Simulation summary

| formula | case | functional | result |
|---|---|---|---|
| first transition state in the aqueous acid hydrolysis of the Si-O bond of SiF3-OSiH3 (a cluster model of SiO2) with H3O⁺ | 4 further explicit waters, etchant at 1 mol/L, associative path; at this point: Si-O forms | B3LYP-D4/C-PCM | distance between the central Si and the leaving O 1.598 Å; magnitude of the unstable-mode frequency 151 1/cm; r(Si–O, forming) 2.194 Å; attack angle relative to the bond to the leaving group 82 deg |
| intermediate IM2 in the Si-O bond-breaking reaction of HF2⁻(aq) with the SiO2 model cluster SiF3-OSi(OH)3 | no further explicit waters, etchant at 1 mol/L, associative path; at this point: adduct | B3LYP-D4/C-PCM | distance between the central Si and the leaving O 2.068 Å |
| first transition state in the aqueous cleavage of the Si-O bond of SiH3-OH by water (helped by H3PO4) | 3 further explicit waters, etchant at 1 mol/L, associative path; at this point: Si-O forms and H transfer | B3LYP-D4/C-PCM | distance between the central Si and the leaving O 1.765 Å; magnitude of the unstable-mode frequency 666 1/cm; r(Si–O, forming) 2.257 Å; attack angle relative to the bond to the leaving group 178 deg |
| the second transition state in the aqueous cleavage of the Si-O bond of Si(OH)3-OTi(OH)3 (a cluster model of a silicate of Ti) by HF with H3O⁺ | 3 further explicit waters, etchant at 1 mol/L, its parts already together, associative path; at this point: Si-O breaks | B3LYP-D4/C-PCM | distance between the central Si and the leaving O 2.287 Å; magnitude of the unstable-mode frequency 159 1/cm |
| intermediate in the aqueous cleavage of the Si-O bond of Si(CH3)(OH)2-OSi(OH)3 (a cluster model of a low-k organosilicate) by water (helped by NH3) | 3 further explicit waters, etchant at 1 mol/L, associative path; at this point: adduct | B3LYP-D4/C-PCM | distance between the central Si and the leaving O 1.680 Å |
| fourth transition state in the aqueous cleavage of the Si-O bond of Si(NH2)3-OSiH3 (a cluster model of silicon oxynitride) by two HF | 3 further explicit waters, etchant at 1 mol/L, its parts already together, associative path; at this point: Si-O breaks | B3LYP-D4/C-PCM | distance between the central Si and the leaving O 2.721 Å; magnitude of the unstable-mode frequency 112 1/cm |
| gas-phase ligand-exchange TS for SiH(OCH3)3 + SiH4 → SiH2(OCH3)2 + SiH3OCH3 | singlet path | ωB97X-D3(BJ) | bond-breaking Si···O distance 1.74 Å; Si-O Mayer bond order (breaking bond) 0.76; bond-breaking Si···H distance 1.62 Å; Si-H Mayer bond order (breaking bond) 0.57; length of the developing silicon–hydrogen bond 1.81 Å; Mayer bond order of the developing silicon–hydrogen bond 0.34 |
| the first intermediate in the aqueous cleavage of the Si-O bond of SiF3-OHf(OH)3 (a cluster model of a silicate of Hf) by water (helped by H3PO4) | 3 further explicit waters, etchant at 1 mol/L, associative path; at this point: adduct | B3LYP-D4/C-PCM | distance between the central Si and the leaving O 1.634 Å |
| first transition state for breaking the Si-O bond of Si(CH3)(OH)2-OSiH3 (SiCOH low-k cluster model) with OH⁻ in aqueous solution | 6 further explicit waters, etchant at 1 mol/L, associative path; at this point: Si-O forms | B3LYP-D4/C-PCM | distance between the central Si and the leaving O 1.695 Å; magnitude of the unstable-mode frequency 170 1/cm; r(Si–O, forming) 2.321 Å; attack angle relative to the bond to the leaving group 172 deg |
| first transition state for Si–O bond cleavage in Si(OH)3-OSi(OH)3 (SiO2 cluster model) by H3PO4 in water | 2 further explicit waters, etchant at 1 mol/L, associative path; at this point: Si-O forms | B3LYP-D4/C-PCM | distance between the central Si and the leaving O 1.640 Å; magnitude of the unstable-mode frequency 115 1/cm; r(Si–O, forming) 2.227 Å; attack angle relative to the bond to the leaving group 82 deg |
| third intermediate in the aqueous cleavage of the Si-O bond of Si(OSiH3)(OH)2-OH (a cluster model of SiO2) by two HF | 3 further explicit waters, etchant at 1 mol/L, its parts already together, associative path; at this point: adduct | B3LYP-D4/C-PCM | distance between the central Si and the leaving O 1.855 Å; Si–F distance to the incoming group 1.713 Å; angle between the newly formed bond and the leaving-group bond 179 deg |
| the second transition state in the aqueous cleavage of the Si-O bond of Si(OSiH3)(CH3)2-OSiH3 (a cluster model of a low-k organosilicate) by H3PO4 with H3O⁺ | 3 further explicit waters, etchant at 1 mol/L, its parts already together, associative path; at this point: Si-O breaks and H transfer | B3LYP-D4/C-PCM | distance between the central Si and the leaving O 2.230 Å; magnitude of the unstable-mode frequency 43 1/cm |